Formula  System  Theory  Remark  ΔE_B(Al 2p3/2) relative to the substrate line [eV]
bare AlN (10-10) substrate  surface Al atom (bonded to 3 N, and to C of the adsorbate; level with the adsorbate-free surface's top heavy atom; one of 2 alike) beside adsorbed HfCp(NMe2)3 (with a ligand detached from its metal), adsorbate coverage of 0.59 per nm²  HSE06 ΔSCF on r2SCAN+rVV10 geometries  its lab check passed, but had no case like this; partly dissociated, with a bond stretched by over 18%; at best metastable, as a reacted form is lower  0.17
chlorinated α-Al2O3(0001) slab with a terminal Cl density of 5.1 nm⁻² and a bridging OH density of 5.1 nm⁻²  surface Al atom (bonded to 3 O, and to N of the adsorbate; 2.2 Å below the adsorbate-free surface's top heavy atom) beside the adsorbed product of the step O-H* + SiH(NMe2)3 → O-SiH(NMe2)2* + HNMe2, adsorbate coverage of 0.73 per nm²  PBEsol ΔSCF on r2SCAN+rVV10 geometries  its lab check passed, but had no case like this; the product may have lower forms  0.02